1. Au<sub>3</sub>Hg(11-20) (P6<sub>3</sub>/mmc): r2SCAN meta-GGA surface energy γ 0.6 J m⁻²
2. Li<sub>2</sub>N<sub>4</sub>SrZr<sub>2</sub> (R-3m): HSE06 hybrid DFT formation energy per atom -1.3 eV per atom
3. NaGe2Br5 (C2), (31-2) surface: r²SCAN+rVV10 surface energy γ 0.2 J m⁻²
4. B<sub>2</sub>C<sub>2</sub>Hf<sub>2</sub>Zr (R-3m): r2SCAN meta-GGA bulk modulus K 240 GPa
5. Cd<sub>6</sub>Nd<sub>2</sub>S<sub>9</sub> (P31m): Meep, on r²SCAN with the gap of HSE06 wire-grid PER at 193 nm 37.0 dB, wire-grid transmission for the passed polarisation at 193 nm 25 %
6. AlTi4N5 (R-3m), spin-orbit: if heavy: linear response in r²SCAN electron-phonon mass enhancement parameter λ 0.67
7. Ba2Ta2O7 (Cmcm): r2SCAN meta-GGA (remark: without LO-TO splitting) highest Γ-point phonon frequency 866 1/cm
8. AlCuGe<sub>2</sub>P<sub>4</sub> (I-4): r²SCAN+rVV10 elastic shear modulus 58 GPa, E-modulus 144 GPa